Computed values

| Crystal | Space group | Method | Theoretical E_onset − E_g [eV] | Photon energy hν at the 10 per micron onset of direct absorption [eV] | α at 589 nm (direct transitions only) [per μm] | Ideal PCE at 0.5 μm absorber thickness (direct transitions only) [%] |
|---|---|---|---|---|---|---|
| HgGaAlTe4 | No. 82 | r2SCAN+rVV10 shifted to the HSE06 gap | 0.06 | 2.58 | 2.2 | 22.1 |